Within DD-r2SCAN, S on Si's site next to S on Si's site in diamond cubic Si [Fd-3m] (in its lowest form at each charge) is found to have a lowest principal value of the elastic dipole (positive if it expands the crystal) (charge +1, Fermi level at the valence band top) of -4.6 eV, a middle principal value of the elastic dipole (positive if it expands the crystal) (charge +1, Fermi level at the valence band top) of -4.6 eV and a highest principal value of the elastic dipole (positive if it expands the crystal) (charge +1, Fermi level at the valence band top) of 8.9 eV.
As on N's site next to Ca on Ga's site in wurtzite GaN [P63mc] (in its lowest form at each charge) was studied in HSE06 hybrid DFT (remark: not checked against measurements), where its lowest principal value of the elastic dipole (positive if it expands the crystal) (charge +2, Fermi level at the valence band top) equals 21.7 eV, its middle principal value of the elastic dipole (positive if it expands the crystal) (charge +2, Fermi level at the valence band top) equals 30.4 eV and its highest principal value of the elastic dipole (positive if it expands the crystal) (charge +2, Fermi level at the valence band top) equals 42.4 eV.